Simulation summary

[r2SCAN] neodymium rhodium germanide NdRhGe₃ (space group I4mm, tetragonal): G = 48 GPa, modulus of elasticity in tension = 124 GPa
[r2SCAN+rVV10] promethium mercury sulfide Pm₄HgS₂ (space group R-3m, rhombohedral): bulk elastic modulus = 66 GPa